Calculated properties

We ran B3LYP-D4/C-PCM on the second intermediate in the aqueous cleavage of the Si-Si bond of SiH(SiH3)2-SiH3 (a cluster model of silicon) by HF2⁻ (6 further explicit waters, etchant at 1 mol/L, associative path; at this point: with the bond broken and a new group on the center) and found that its length of the Si–Si bond to the leaving group is 3.497 Å, its d(Si–F) of the new bond is 1.681 Å and its ∠(new ligand–central atom–leaving group) is 163 °.
We ran r²SCAN on HSE06 geometries on Sc on Si's site in 4H-SiC (P63mc) (4H polytype, charge 0, spin 1/2, on the quasi-cubic site of Si, about Cs symmetry, nucleus: C with 4 Si at 1.87 to 1.90 Å, 2.82 Å from the atom with the most spin, mean of 2 alike) (remark: in a test radical the isotropic part was over 25% off the all-electron value) and found that its A_iso(¹³C) is 14.7 MHz and its anisotropic ¹³C HFC A_aniso (A∥ = A_iso + 2A_aniso) is 7.81 MHz.
When the etch step *OH + *OH → *O + H2O(g) (H2O forming from OH and a neighbouring OH; once the site has reacted with 2 HBr) on adsorbate-free bixbyite In2O3(111) (1.78 nm² cell) is calculated with r²SCAN+rVV10 (remark: charges from the smooth valence density), the Bader charge of the reacting H atom at the transition state is 0.66 e.
When Zr_Al-Si_Al in α-Al2O3 (charge +1, spin 1/2, about C1 symmetry, nucleus: Al with 6 O at 1.83 to 2.03 Å, 3.53 Å from the atom with the most spin) is calculated with HSE06 hybrid DFT (remark: this charge is never the stable one), the quadrupole coupling constant C_Q(²⁷Al) is -7.22 MHz, the η_Q is 0.32, the N↑ − N↓ in the atom's Voronoi cell is 0.005 electrons, the s-projected spin magnetization within the atom's PAW sphere is 0.003 electrons, the p contribution to the site's PAW-sphere spin magnetisation is 0.002 electrons and the d-orbital spin population in the atom's PAW sphere is 0.001 electrons.
When Au_i in amorphous Cu50Zr50 (relaxed from the largest voids, mean over sites) is calculated with PBEsol on r²SCAN geometries (remark: the same calculation in r2SCAN missed its lab check; a learned potential made the glass; other atoms move most in some hops; single hops understate the barrier to diffusion), the min E_m (single hop) is 0.92 eV.
When Se_Si-Se_Si in Si (charge +1, spin 1/2, about D3d symmetry) is calculated with DD-PBE0 on HSE06 geometries (remark: probably depends on the cell's size; sensitive to the k-mesh), the total spin population on the Se atoms is 0.04 electrons and the total spin population on the Si atoms is 0.96 electrons.
We ran HSE06 hybrid DFT on V_Ga-Mn_Ga in GaN (charge 0, spin 5/2, about Cs symmetry, nucleus: Ga with 4 N at 1.93 to 1.95 Å, 3.21 Å from the atom with the most spin, mean of 2 alike) (remark: may be spin-contaminated; the isotropic part lacks core polarization) and found that its ⁶⁹Ga A-tensor eigenvalue of least magnitude is 9.37 MHz, its ⁶⁹Ga A-tensor eigenvalue of intermediate magnitude is 10.3 MHz and its gallium-69 hyperfine parameter along the principal axis of strongest coupling is 12.3 MHz.
We ran HSE06-D3(BJ)//r²SCAN+rVV10 on the reaction Ga* + 3 F* + Hdmae(g) → Ga vacancy + GaF2(dmae)(g) + HF(g) (dmae = 2-dimethylaminoethoxide) at a top Ga atom (originally bonded to 5 F) on GaF3(01-12) (5-fold-coordinated site) (2.01 nm² cell) (remark: r2SCAN+rVV10 missed its lab check on which materials etch) and found that its energy of the overall reaction per atom removed is 3.21 eV.
When H_i-Sn_Si in α-quartz SiO2 (#154) (in its lowest form at each charge) is calculated with r2SCAN meta-GGA (remark: depends on the cell's size; not checked against measurements), the lowest principal elastic dipole moment at charge -1 and E_F = E_v (positive sign: defect expands the lattice) is 5.4 eV, the intermediate principal value of the elastic dipole tensor (positive = expansive) for charge state -1, Fermi level at the VBM is 9.0 eV and the largest principal value of the elastic dipole tensor in charge state -1 with the Fermi level at the VBM (positive for lattice expansion) is 18.0 eV.
When vacancy-mediated migration of Ni in NbB2 (#191) (on Nb's site, paired with a vacancy of Nb) is calculated with RPBE on r²SCAN geometries (remark: not checked against measurements; activation energies built on it missed their lab check), the activation energy for migration within the (001) plane is 4.57 eV, the upper bound on the 3D migration barrier is 7.11 eV and the energy of the highest solute–vacancy exchange transition state above the lowest-energy solute–vacancy pair is 4.57 eV.
We ran HSE06 (relaxed in HSE06) on oxygen vacancy in amorphous Sn–Zn–O (Sn:Zn = 2:1) (remark: a learned potential made the glass; probably too shallow; leaves out levels buried in the valence band; some of its traps are shallow in r2SCAN, and may ionise in a larger cell) and found that its standard deviation over sites of the occupied Kohn-Sham defect level, charge 0 is 0.37 eV.
When a shorted capacitor of polar (Pca21) Hf0.5Zr0.5O2 (001) between Mo(110) electrodes (8 cation planes thick, ordered alloy, bcc Mo strained to fit the film, abrupt single-domain model, polarization counted from cubic fluorite, with Nb in place of the metal of the electrode's first plane at its top interface) is calculated with TASK on r²SCAN+rVV10 geometries (remark: not checked against measurements; such voltages were far off in lab checks, mostly with the wrong sign), the V_bi at D = 0 (top electron barrier minus bottom) is -0.51 V.
We ran r²SCAN ΔSCF on an O atom (neighbours Ga at 1.92 Å (which has 5 O), Ga at 1.95 Å (3 O), In at 2.19 Å (6 O), In at 2.28 Å (6 O); 3.08 Å from the defect) at an O vacancy with one H 3.2 Å away (charge -1; as H on metal; the missing O was bonded to 2 In, 1 Ga and 1 Zn; the metals nearest to the vacant site are Ga at 1.5 Å, In at 1.9 Å, In at 2.1 Å, Ga at 3.7 Å and In at 3.8 Å) in amorphous In-Ga-Zn oxide (In:Ga:Zn = 4:1:1) (remark: not checked against measurements; a learned potential made the glass; it may ionize in a larger cell; metals trap two of the electrons, and in HSE06 such forms are almost never as stable as charge +1; includes a lasting rearrangement of the glass; without the cell's charged background, about 0.2 eV higher per unit of positive charge) and found that its ΔBE(O 1s) relative to the O mean in the defect-free film is 0.69 eV.
We ran r²SCAN + transition-state theory with a kT/h prefactor on a Si dangling bond with three Si back-bonds in the near-interface region of Si(001) covered by HfO2 (0.6 Å into the Si from interface 1, the upper (001) face of Si against HfO2, total charge 0, reaction: Si-H + H′2 → Si-H′ + HH′) (remark: one path at one site in one model; an end point may not be fully relaxed; more than one step, with one saddle converged; the same calculation in HSE06 missed its lab check) and found that its base-10 logarithm of the zero-point-corrected forward rate in s⁻¹ at 125 °C is -13.4, its base-10 logarithm of the zero-point-corrected forward rate in s⁻¹ at 400 °C is -2.4, its log10(k_rev/s⁻¹) with zero-point energy correction at 125 °C is -12.4 and its log10(k_rev/s⁻¹) with zero-point energy correction at 400 °C is -1.8.
We ran r²SCAN with half a core hole on an O atom (neighbours Zn at 1.85 Å (which has 4 O), Ga at 1.86 Å (4 O), Ga at 1.88 Å (4 O)) in amorphous gallium zinc oxide with an atomic Ga:Zn ratio of 2:1 (defect-free, quenched sample 8, 1 eV broadening, energy scale calibrated to ZnO's measured peak) (remark: such values missed their lab check; a learned potential made the glass) and found that its E_onset (O K-edge, σ = 0.25 Mb) is 532.83 eV, its center of mass of the O K-edge XAS spectrum between 528 and 548 eV is 539.36 eV, its 1st peak energy in O K-XANES (of 2 peaks) is 538.4 eV and its E_peak (O K-edge XAS, 2nd of 2 peaks) is 544.3 eV.
When a substrate-free layer, 1.11 nm thick, parallel to the (001) plane of NiSi (#62) (16 atomic layers, both faces Si-terminated and cut 0.59 Å above the next Ni layer, with 5.9 O atoms/nm² adsorbed in an ordered layer on the top face, 300 K, current along [010], by projection on atomic spheres) is calculated with r2SCAN meta-GGA, the G_layer/G_total (ballistic, layer 12 from the top, Si) is 2.3 %, the G_layer/G_total (ballistic, layer 13 from the top, Si) is 2.6 %, the G_layer/G_total (ballistic, layer 14 from the top, Ni) is 10.7 %, the G_layer/G_total (ballistic, layer 15 from the top, Ni) is 14.8 % and the G_layer/G_total (ballistic, layer 16 from the top, Si) is 5.0 %.
We ran r²SCAN+rVV10 on the ligand transfer F* + Hacac → acac* + HF, which hands acac to a top Hf atom (originally bonded to 6 F) on HfF4(-111) slab (1.78 nm² cell) (remark: not checked against measurements) and found that its adsorption energy of the unreacted molecule (negative = exothermic) is -1.75 eV, its energy of reaction between the separated reactants and the separated products is -0.87 eV, its reaction energy from the separated reactants to the adsorbed products, before desorption is -1.42 eV and its desorption energy (E_des) of the gas-phase product is 0.55 eV.
We ran a mean-field microkinetic model on rev-vdW-DF2 (worse than guessing on published processes) on thermal ALD of TiSi2 on Si/Ti-terminated C54-TiSi2(131) (axes a < b < c) from Ti(N(CH3)2)3Cp, then SiCl4, then H2 (doses: 10 Pa for 2 s then 100 Pa for 10 s then 100 Pa for 10 s, with 5 s purges) (remark: this model missed its lab check; the precursor already loosens a ligand as it lands; the model has no sink for the precursor's carbon, so any that stays limits growth; saturation is unsure, as dense layers rebuild the surface; self-limited growth, with solid TiN favoured) and found that its net growth per cycle (GPC) of Si at 400 °C is 0.61 atoms/nm² and its net growth per cycle (GPC) of Ti at 400 °C is 0.44 atoms/nm².
We ran HSE06-D3(BJ)//r²SCAN+rVV10 on the reaction N-H* + Sn(tBu)(NMe2)3 → N-Sn(tBu)(NMe2)2* + HNMe2 (first ligand exchange) on β-Si3N4(0001) with 6.0 NH2 and 6.0 NH per nm² (1.50 nm² cell) (remark: not checked against measurements) and found that its energy of adsorption of the unreacted species (exothermic taken as negative) is -1.04 eV, its net energy change from isolated reactants to isolated products is -0.85 eV and its reaction energy from isolated reactants to adsorbed products (before desorption) is 0.00 eV.
When near-interface Fe_Ga plus H in an a-SiO2/a-InGaZnO4 stack (2.6 Å into the amorphous InGaZnO4 from interface 1) is calculated with HISS (remark: one site in one model; includes a wider rearrangement of the stack; not checked against measurements), the E_b(H) at constant q = +2 (vs. free H atom, E_b > 0 means bound) is 5.63 eV and the energy released on binding a free H atom, with the Fermi level at the valence-band maximum of amorphous InGaZnO4 is 6.27 eV.
When Co/Si-terminated CoSi(100) precovered with 1.9 (EtCp) per nm², with SiH3Cl adsorbed (1.56 nm² cell) is calculated with RPBE//rev-vdW-DF2 (remark: the same calculation in rev-vdW-DF2 missed its lab check on clean surfaces; it may split as it lands), the chemisorption or physisorption energy (negative if bound) is -0.66 eV.
We ran DFT (PBEsol) on the band of the bend of CH bonded to two C and Mo (the 5th highest in wavenumber of 6 such; one mode per cell) at the reacting site after the step aniline → NHPh* + H* (aniline dissociates at a bond to H) on bare Mo(110) (1.1 nm² cell) (remark: not checked against measurements; the product may have lower forms) and found that its absolute IR intensity A per cell (E-field perpendicular to the surface) is 2.2 km/mol.
We ran rev-vdW-DF2 on SiH3SiH2(ads) on Si-precovered Rh(211) with an Si areal density of 3.7 × 10^14 cm⁻² (1.07 nm² cell) (remark: a bond is so stretched that an adsorbate may be little more than its pieces; a pose with a barely broken bond is lower; an adsorbed state may be short-lived) and found that its net adsorbate charge (Bader partitioning of the electron density) is 0.64 e, its ΔWF on adsorption is -0.36 eV and its highest harmonic wavenumber of the adsorbate is 2170 cm^-1.
When a surface O atom (bonded to Ta, and to Al of the adsorbate; 1.2 Å below the adsorbate-free surface's top heavy atom) beside the adsorbed product of the step O-H* + AlEt3 → O-AlEt2* + C2H6 on amorphous Ta2O5 bearing 4.7 OH groups per square nanometer (coverage 0.79 per nm²) is calculated with r²SCAN ΔSCF on r²SCAN+rVV10 geometries (remark: its lab check passed, but had no case like this; one small patch, and a learned potential made the glass; the surface is metastable, as it has a lower form; the product may have lower forms), the O 1s BE (vs. E_vac of the adsorbate-free surface, one-point calibration to experiment) is 534.63 eV, the O 1s binding energy shift relative to the substrate peak is -0.60 eV, the initial-state contribution to the substrate-referenced oxygen 1s binding-energy shift is -0.86 eV and the O 1s core-level shift from the substrate line (final-state part only) is 0.26 eV.
When an O atom (in Cl2HHfO; bonded to H and Hf, and to Zr of the surface) of the adsorbed product of the step O-HfCl3* + H2O → O-HfCl2(OH)* + HCl (earlier: HfCl4 binds at O-H and loses Cl as HCl) on ZrO2(001) (monoclinic, hydroxylated, bridging OH at 7.5 nm⁻²) (coverage 0.93 per nm²) is calculated with r²SCAN ΔSCF on r²SCAN+rVV10 geometries (remark: not checked against measurements; the product may have lower forms), the O 1s core-level shift with respect to O bound to 2 H atoms in gaseous H2O is -2.88 eV, the initial-state contribution to the O 1s core-level shift relative to O bonded to 2 H in gas-phase H2O is 0.32 eV and the final-state effect on the O 1s core-electron binding energy shift from O bonded to 2 H in gaseous H2O is -3.20 eV.
We ran HISS + one-dimensional multiphonon theory with HSE06 coupling on a vanadium-for-Y substitution in cubic Y2O3 (on the Y site with 6 O neighbours at a mean 2.28 Å, net spin 2 μB at charge 0 and 3 μB at charge -1) (remark: such values missed their lab check badly, and real capture can be far faster) and found that its electron capture cross-section σ_n at 300 K via direct multiphonon emission, defect charge q = 0 before capture is 1.2e-15 cm².
When the clean InP(110) surface after uptake of 4.1 N atoms/nm² (1.47 nm² cell) is calculated with r²SCAN+rVV10 (remark: a rebuilt layer, which a real surface needn't reach; this method missed its lab check on level shifts), the E_VBM − E_vac for the upper half of the slab is -5.07 eV and the E_CBM − E_vac for the slab's top half is -3.89 eV.
We ran HSE06-D3(BJ) on the band of the rock of CH3 bonded to Si (mixed with the antisymmetric Si-C stretch of CH3 bonded to Si; the 2nd highest in wavenumber of 3 such; one mode per cell) at the reacting site after the step SiMe3(NMe2) → SiMe3* + NMe2* on bare MgO(100) (1.4 nm² cell) (remark: such values missed their lab check in r2SCAN+rVV10; the product may have lower forms) and found that its harmonic normal-mode frequency is 796 cm^-1.
We ran PBEsol ΔSCF on r²SCAN+rVV10 geometries on an F atom (bonded to 2 Hf of the surface; F-surface Hf 2.11 to 2.12 Å) of reacted hexafluorobutadiene (split into C4F4 (on Hf and O) and 2 × F (on Hf)) on bare, unpassivated (001) surface of the monoclinic polymorph of HfO2 (coverage 0.95 per nm²) (remark: not checked against measurements; the surface is metastable, as it has a lower form; other products may be lower) and found that its F 1s BE shift from gas-phase C4F6 F bonded to C with a 1.35 Å F–C bond is -2.98 eV.
We ran harmonic transition-state theory on optB88-vdW//rev-vdW-DF2 on surface decomposition of MoOI4* to MoOI3* + I* on the Si termination of Mo5Si3(110) (remark: the same calculation in rev-vdW-DF2 missed its lab check on barriers) and found that its base-10 logarithm of the forward reaction rate constant in s⁻¹ at 200 °C is 12.0, its base-10 logarithm of the forward reaction rate constant in s⁻¹ at 300 °C is 12.1, its base-10 logarithm of the forward reaction rate constant in s⁻¹ at 400 °C is 12.2, its log10(k_rev/s⁻¹) at 300 °C, per site at unit coverages is 0.8 and its common logarithm of the reaction probability per molecule striking the surface from the gas at 300 °C is 0.0.
We ran rev-vdW-DF2 on substitutional Br at a top-layer Si site of the Si/Ti-terminated TiSi(210) surface (axes b < c < a, Br relaxes off the site) and found that its z(Br) − z(top atoms of clean surface) is 1.12 Å, its deviation of the bromine atom from the regular lattice position is 1.41 Å, its nearest-neighbor Br–Ti distance is 2.58 Å, its net Bader charge of Br is -0.68 e and its largest shift in a host atom's position is 0.14 Å.
We ran DLPNO-CCSD(T)/CBS//B3LYP-D4 plus ωB97M-V/SMD solvation on the aqueous cleavage of the Si-N bond of Si(NH2)2(OH)-NHSiH3 (a cluster model of silicon nitride) by HF (2 further explicit waters, etchant at 1 mol/L, associative path) (remark: this method missed its lab check; in ωB97M-V/SMD it lies below a neighboring minimum, so is no barrier from that side) and found that its ΔG of TS2 vs. separated reactants (H transfer, 25 °C) is -2.2 kJ mol⁻¹, its ΔG(TS3, H transfer) vs. separated reactants at 25 °C is -4.2 kJ mol⁻¹ and its Gibbs energy change from the isolated reactants to the fifth transition state (H transfer) at 25 °C is -11.7 kJ mol⁻¹.